| compound | case | theory | remark | reaction energy to the adsorbed products, relative to the separated reactants [eV] | net reaction energy with reactants and products at infinite separation [eV] | energy required to desorb the gaseous product [eV] |
|---|---|---|---|---|---|---|
| SiOCH, modeled as methylated amorphous SiO2 with 2.8 Si-CH3 and 1.4 OH per nm² | reaction O-H* + MoOCl4 → O-MoOCl3* + HCl, 1.45 nm² periodic slab model | rev-vdW-DF2//r2SCAN+rVV10 | not checked against measurements; one patch of a glass that a learned potential made; the slab may have a lower form | -0.37 | -0.21 | 0.17 |